Calculated properties

The reaction Hf(Me2amd)2* + F* + H(Me2amd)(g) → Hf(Me2amd)3* + HF(g) (Me2amd = N,N'-dimethylacetamidinate) at a top Hf atom (originally bonded to 6 F) on (100) HfF4 (1.52 nm² supercell) was studied in RPBE//r²SCAN+rVV10 (remark: not checked against measurements; a state may be metastable), where its reaction energy ΔE for taking up the ligand equals 1.37 eV.

Within B2GP-PLYP-D3(BJ)//ωB97X-D3(BJ), gaseous CoI(CO) (name: carbonyliodocobalt) (remark: not checked against measurements; probably a little low, as the bonds to iodine come out too short) is found to have an EA (vertical) of 0.92 eV and a first VDE of the corresponding monoanion of 1.54 eV.

PtLi in P-6m2 was studied in PBEsol + Boltzmann transport (remark: the same calculation in r2SCAN missed its lab check), where its electron-phonon resistivity at 673 K along [100] equals 8.08 μΩ-cm, its electron-phonon resistivity at 673 K along [001] equals 26.8 μΩ-cm and its phonon-limited electrical resistivity at 673 K, averaged over directions equals 10.5 μΩ-cm.

An O atom (bonded to 2 In and 2 Zn; 4.00 Å from the defect) at interstitial H (charge +1; as a hydroxyl; nearest metals Ga at 2.5 Å, Zn at 2.5 Å, Zn at 2.5 Å, Zn at 2.6 Å and Ga at 3.0 Å) in InGaZnO4 (amorphous) was studied in r²SCAN (remark: such values missed their lab check; a learned potential made the glass; the sign means little, as η is near 1), where its ¹⁷O quadrupolar coupling constant C_Q equals -2.38 MHz and its quadrupole asymmetry parameter η equals 0.94.

The reaction C8H18O3P* + H2 → OctPO3H2 + H* at a full inhibitor layer of octylphosphonic acid (bound by OctPO3H2 + OH* → PC8H18O3* + H2O; 0.7 per nm²) on methyl-terminated amorphous SiO2 with residual OH (2.8 Si-CH3 and 1.4 OH per nm²), a model of SiOCH (10 Pa gas pressure, 1.45 nm² cell) was studied in transition-state theory on HSE06-D3(BJ)//r²SCAN+rVV10 (remark: r2SCAN+rVV10 missed its lab check on layers' densities and losses; crowded by its periodic images; one patch of a glass that a learned potential made; the slab may have a lower form), where its Arrhenius activation energy of the reaction from the adsorbed state at 250 °C equals 1.49 eV, its base-10 logarithm of the unimolecular rate constant from the adsorbed state in s⁻¹ at 250 °C equals -3.7, its log10 kr (reverse reaction, kr in s⁻¹) at 250 °C equals 8.4 and its log10 of the fraction of impinging molecules that react at 250 °C equals -15.9.

Within ωB97M-V/SMD//B3LYP-D4, the fourth transition state in the aqueous cleavage of the Si-N bond of Si(NH2)(OH)2-N(SiH3)2 (a cluster model of silicon nitride) by acid hydrolysis with H3O⁺ (3 further explicit waters, etchant at 1 mol/L, associative path; at this point: Si-N breaks) is found to have a Wiberg index of the scissile Si–N bond to the leaving group of 0.22, an IAO charge on the central Si atom of 1.87 e and an IAO charge on the leaving N of -1.13 e.

Within HSE, the (H_i–F_O) defect complex in ZrSiO4 in I4_1/amd (lowest-energy structure taken separately for each charge) (remark: the supercell may bias an open shell's anisotropy; not checked against measurements) is found to have a formation energy change ΔE_form at the VBM for defect charge -1 and a -1.5% hydrostatic change in cell volume of 128 meV, a formation energy change ΔE_form at the VBM for defect charge -1 and a +1.5% hydrostatic change in cell volume of -140 meV, a formation energy at -2% (001) biaxial strain relative to the unstrained crystal, charge state -1, Fermi level at the valence band maximum of 142 meV, a formation energy at +2% (001) biaxial strain relative to the unstrained crystal, charge state -1, Fermi level at the valence band maximum of -187 meV, a formation energy at -1% strain under [100] uniaxial stress relative to the unstrained crystal, charge state -1, energetically most favourable orientation, Fermi level at the valence band maximum of 27 meV and a formation energy at +1% strain under [100] uniaxial stress relative to the unstrained crystal, charge state -1, energetically most favourable orientation, Fermi level at the valence band maximum of -50 meV.

The initial uptake of HfCl4 after the inhibitor bis(dimethylamino)dimethylsilane (100 Pa; a full layer wherever it stays) on uncovered Cu(111) compared with OH/NH-terminated β-Si3N4(0001) (6.0 and 6.0 per nm² respectively) (gas-phase precursor at a pressure of 10 Pa) was studied in transition-state theory on r²SCAN+rVV10 (no better than guessing on published processes) (remark: this method missed its lab check on sticking probabilities; first steps on ideal surfaces, not a film's selectivity; the limits are for a further step that takes 1 s or no time; the slab has a lower form; this approach missed its lab check on selectivity; uptake on hydroxylated Si3N4 may be too low), where its lower-bound estimate of the decadic logarithm of the uptake-rate ratio of Cu(111) to hydroxylated Si3N4 at 150 °C equals 8.7, its lower-bound estimate of the decadic logarithm of the uptake-rate ratio of Cu(111) to hydroxylated Si3N4 at 250 °C equals 4.9, its lower-bound estimate of the decadic logarithm of the uptake-rate ratio of Cu(111) to hydroxylated Si3N4 at 350 °C equals 2.4, its upper bound on log₁₀(r_Cu(111)/r_Si3N4) for hydroxylated Si3N4 at 150 °C equals 11.7, its upper bound on log₁₀(r_Cu(111)/r_Si3N4) for hydroxylated Si3N4 at 250 °C equals 10.5 and its upper bound on log₁₀(r_Cu(111)/r_Si3N4) for hydroxylated Si3N4 at 350 °C equals 9.6.

Within PBEsol on rescaled r²SCAN geometries, a self-supporting film (orientation (111), thickness 0.66 nm) of Rh in Fm-3m (3 atomic planes, ordered array of 8 N adatoms per nm² on the upper surface, at 300 K, current flow in the [10-1] direction) (remark: not checked against measurements; functionals differ widely on its moments) is found to have a conductance per unit width in the ballistic limit of 11.8 G₀/nm, a Sharvin conductance per unit area of 1.40 ×10¹⁵ S/m², a conductance per unit cross section relative to bulk in the ballistic limit of 0.600, a bulk-normalized conductivity (CRTA, same τ as bulk) of 0.327 and a G_bal/G_bal,clean along the same crystal direction of 0.660.

Within harmonic transition-state theory on rev-vdW-DF2, the reaction HF* → F* + H* on Al-terminated θ-CuAl2(001) precovered with 10.9 F per nm² (supercell area of 1.46 nm²) (remark: this method missed its lab check on clean surfaces' barriers; the surface itself rearranges; the layer has a lower arrangement that the search missed; the barrier may be too high, as the path starts above the reactants' lowest state; counts from the reactant's rearranged layer; the top may be too high, as its layer is in a higher form than the reactant's; the search may have missed a lower arrangement of the layer; may include a further rebuilding of the surface; the saddle is mainly another motion than the bond's breaking) is found to have a log10(k_rev/s⁻¹) at 300 °C, per site at unit coverages of -10.5.

Within HSE, a Si dangling bond (backed by three Si) near the interface of SiO2 on Si(001) under 1.5% biaxial compression (distance from interface 2 into the Si: 0.9 Å) (remark: one site in one model; this method failed its lab check) is found to have a Hubbard U of the defect level, U_eff, with q = 0 as the middle charge state of 1.02 eV.

The point defect Mg_i in Si (lowest-energy structure taken separately for each charge) was studied in HSE, where its formation energy change ΔE_form at the VBM for defect charge +1 and a -1.5% hydrostatic change in cell volume equals 114 meV, its formation energy change ΔE_form at the VBM for defect charge +1 and a +1.5% hydrostatic change in cell volume equals -111 meV, its formation energy at -2% (001) biaxial strain relative to the unstrained crystal, charge state +1, Fermi level at the valence band maximum equals 232 meV, its formation energy at +2% (001) biaxial strain relative to the unstrained crystal, charge state +1, Fermi level at the valence band maximum equals -103 meV, its change in defect formation energy at -1% strain under uniaxial stress along [110], charge state +1, Fermi level at the VBM equals 108 meV and its change in defect formation energy at +1% strain under uniaxial stress along [110], charge state +1, Fermi level at the VBM equals -32 meV.